DFT results

PET-MAD-S 1.6 (machine-learned potential) predicts that a Sb atom occupying an Au lattice site (SbAu) in TiAu₄ [C2/m] (1 out of 24) has an energy of substitution of 1.00 eV.
DFT-LDA gives Mo substituting for Fe in FeCo2AlC [P2/m] (1 in 6) (remark: doubtful: it includes the strain energy of another functional's geometry) an energy of substitution of 1.08 eV.
r2SCAN+SOC gives a Be atom occupying an Ir lattice site (BeIr) in IrGe₄ [P3₁21] (1 out of 6) (remark: doubtful: it includes the strain energy of another functional's geometry) an energy of substitution of 3.24 eV.
rVV10 predicts that a Sb atom occupying a Si lattice site (SbSi) in UOs₂Si₂ [Fmmm] (1 out of 16) (remark: doubtful: it includes the strain energy of another functional's geometry) has an energy of substitution of 2.25 eV.